## WS2 [P63mc], on the lattice of SnS2
r2SCAN+rVV10 results
calculated band gap: 0.00 eV
experiment: unstrained WS2 (2H, P63/mmc): band gap = 1.4 eV (bulk, indirect)

## hexagonal HfWRuC [P-6m2], on the lattice of TiWRuC
r2SCAN results
mean distance to the nearest neighbour: 2.254 Å
mean distance from the Hf site to its 3 nearest neighbours: 2.184 Å

## Sn3Si5GeC3 [Cm], +3% biaxial strain in the (001) plane
HISS+SOC results
volume: 18.7 Å³ per atom

## rhombohedral Zn₂CdTeO₆ [R3]
PBEsol results
remark: doubtful
mean electronic relative permittivity: 4.927
long-wavelength refractive index (mean over directions): 2.220

## triclinic CoNbVO₆ [P1]
PBEsol results
density: 4.891 g/cm³
mean distance to the nearest neighbour: 1.801 Å
lattice constant a: 3.603 Å
lattice constant b: 5.047 Å
lattice constant c: 6.499 Å
mean distance from the Co site to its 4 nearest neighbours: 2.034 Å

## AlNbO4 [Cmmm], +1.5% uniaxial strain along [100]
LDA results
volume: 10.2 Å³ per atom

## rhombohedral CsAg₂RhF₆ [R-3]
MS2 results
remark: doubtful: it includes the strain energy of another functional's geometry
formation energy: -1.61 eV per atom

## CsRbThPbS4 [P2/m]
MACE-MPA-0+D3(BJ) (machine-learned potential) results
transverse speed of sound in a polycrystal: 1.928 km/s
elastic Debye temperature: 204.1 K

## rhombohedral SrCaZrPbO₆ [R3]
PBEsol results
lowest optical phonon at the zone centre (negative if imaginary): 106.5 cm⁻¹
mean electronic relative permittivity: 5.065
long-wavelength refractive index (mean over directions): 2.251
birefringence (extraordinary less ordinary index): -0.050

## orthorhombic Sr₂Ni₂Si₅Ge [Amm2], at 4 GPa
PBEsol results
lowest optical phonon at the zone centre (negative if imaginary): 114.1 cm⁻¹

## tetragonal LaAgGa₆ [P4/mmm]
r2SCAN results
volume: 19.8 Å³ per atom

## tetragonal LaMg₆In₂ [P4/mmm]
r2SCAN results
bulk modulus: 45 GPa

## monoclinic Cu₂ZnSiS₂Te₂ [C2]
r2SCAN+D4+SOC results
mean electron effective mass: 0.17 electron masses

## tetragonal RhCu₄Al₅ [P4/m]
PBEsol results
bulk modulus: 148 GPa

## orthorhombic Hf₂TaNbC₄ [Cmmm]
PBEsol+DMFT results
largest lasting moment of a d shell in the paramagnet: 0.065 μB
largest instantaneous moment of a d shell: 1.652 μB
mass enhancement of the quasiparticles: 1.024

## trigonal Al₆N₂P₃As [P3m1]
PET-MAD-S 1.6 (machine-learned potential) results
remark: without LO-TO splitting
highest zone-center phonon frequency: 746 cm⁻¹